Simulation summary

Co(0001) (clean surface), surface Co atom (bonded to 9 Co, and to 2 C of the adsorbate; 0.2 Å above the adsorbate-free surface's top heavy atom) beside reacted EtI (split into C2H5 (on Co) and I (on Co)), surface concentration Γ = 1.19 nm⁻² by r2SCAN+rVV10 (remark: other products may be lower) => shortest bond length Co-Co 2.46 Å, longest bond length Co-Co 2.53 Å, shortest bond length Co-C (to the adsorbate) 2.15 Å, longest bond length Co-C (to the adsorbate) 2.35 Å